* a-In-Zn-O (cation ratio In:Zn = 1:3), Zn atom (bonded to 5 O; 3.98 Å from the defect) at an O vacancy with one H 2.2 Å away (charge -1; as H on metal; the missing O was bonded to 1 In and 3 Zn; the metals nearest to the vacant site are Zn at 1.6 Å, In at 1.9 Å, Zn at 2.1 Å, Zn at 2.2 Å and Zn at 3.2 Å): HSE06 on r2SCAN geometries (remark: such values missed their lab check; a learned potential made the glass; the structure isn't a minimum in HSE06; it may ionize in a larger cell; metals trap two of the electrons, and in HSE06 such forms are almost never as stable as charge +1) ⁶⁷Zn NMR quadrupolar coupling parameter C_Q 17.6 MHz
* a-Ga-Zn-O (cation ratio Ga:Zn = 1:5), Zn atom (bonded to 4 O; 3.47 Å from the defect) at interstitial H (charge +1; as a hydroxyl; nearest metals Ga at 2.5 Å, Zn at 2.6 Å, Zn at 2.9 Å, Zn at 2.9 Å and Zn at 3.0 Å): r²SCAN (remark: such values missed their lab check; a learned potential made the glass) ⁶⁷Zn NMR quadrupolar coupling parameter C_Q 21.8 MHz, quadrupolar asymmetry parameter ηQ 0.68
* a-In-Zn-O (cation ratio In:Zn = 1:2), Zn atom (bonded to 4 O; 3.76 Å from the defect) at an O vacancy (charge +2; the missing O was bonded to 1 In and 3 Zn; nearest metals Zn at 1.9 Å, Zn at 2.3 Å, In at 2.3 Å, Zn at 2.6 Å and Zn at 2.9 Å): HSE06 on r2SCAN geometries (remark: such values missed their lab check; a learned potential made the glass) ⁶⁷Zn NMR quadrupolar coupling parameter C_Q 10.5 MHz
* amorphous In-Ga-Zn-O (In:Ga:Zn = 2:1:3), Zn atom (bonded to 4 O at 1.96 to 2.01 Å), defect-free, melt-quenched sample 7: r2SCAN with semicore states (remark: such values missed their lab check; a learned potential made the glass) ⁶⁷Zn NMR quadrupolar coupling parameter C_Q 25.2 MHz
* a-Ga-Zn-O (cation ratio Ga:Zn = 1:2), Zn atom (bonded to 4 O; 2.65 Å from the defect) at an O vacancy holding two H (charge +2; as one H on metal and a hydroxyl; the missing O was bonded to 4 Zn; nearest metals Zn at 1.8 Å, Zn at 1.9 Å, Zn at 2.1 Å, Zn at 2.4 Å and Zn at 3.4 Å): LAK on r2SCAN geometries (remark: such values missed their lab check; a learned potential made the glass) ⁶⁷Zn NMR quadrupolar coupling parameter C_Q -22.9 MHz
* a-In-Zn-O (cation ratio In:Zn = 1:1), Zn atom (neighbours O at 1.91, 1.94, 2.16 and 2.26 Å; nearest metal Zn at 2.87 Å; 1.75 Å from the defect) at an O vacancy (charge +2; the missing O was bonded to 3 In and 1 Zn; nearest metals Zn at 1.8 Å, In at 2.5 Å, In at 2.7 Å, In at 2.7 Å and Zn at 3.0 Å): r²SCAN (remark: such values missed their lab check; a learned potential made the glass; includes a lasting rearrangement of the glass) ⁶⁷Zn NMR quadrupolar coupling parameter C_Q 43.9 MHz, quadrupolar asymmetry parameter ηQ 0.77
* amorphous In-Ga-Zn-O (In:Ga:Zn = 5:1:6), Zn atom (bonded to 4 O at 1.92 to 2.10 Å), defect-free, melt-quenched sample 5: r2SCAN with semicore states (remark: such values missed their lab check; a learned potential made the glass) ⁶⁷Zn NMR quadrupolar coupling parameter C_Q -25.6 MHz
* a-In-Zn-O (cation ratio In:Zn = 1:5), Zn atom (bonded to 4 O; 3.06 Å from the defect) at an O vacancy (charge +2; the missing O was bonded to 1 In and 3 Zn; nearest metals Zn at 2.4 Å, Zn at 2.5 Å, Zn at 2.7 Å, Zn at 3.1 Å and In at 3.1 Å): LAK on r2SCAN geometries (remark: such values missed their lab check; a learned potential made the glass; includes a lasting rearrangement of the glass) ⁶⁷Zn NMR quadrupolar coupling parameter C_Q 26.2 MHz